DFT results

At the RS-DDH level, Ag2B2TeS2Se in C2 (+3.6% biaxial strain in the (001) plane, other dimensions held) shows a calculated smallest direct gap of 2.241 eV.

At the LDA+SOC level, ordered NaMg0.5Zn0.5As in P-4m2 shows a calculated smallest direct gap of 0.309 eV.

According to evGW0@PBEsol, PbZn4SSe4 in R3m has a calculated smallest direct gap of 1.639 eV.

According to DFT-HSE06, LiVTe2 in P63/mmc (+2% biaxial strain in the (0001) plane) has a calculated smallest direct gap of 0.463 eV, an energy relative to the unstrained cell of 6.419 meV/atom and a mean in-plane stress, positive in tension of 2.398 GPa.